formula  system  method  remark  isotropic hf interaction constant a of ⁶⁹Ga [MHz]  axial hyperfine coupling constant b of ⁶⁹Ga (with A∥ = a + 2b) [MHz]
wurtzite GaN  V$_{\mathrm{Ga}}$–Ge$_{\mathrm{Ga}}$ center, charge 0, spin 1, about C1 symmetry, nucleus: Ga with 4 N at 1.92 to 1.95 Å, 1.93 Å from the atom with the most spin  HSE06 hybrid DFT  the isotropic part lacks core polarization  -48.1  1.52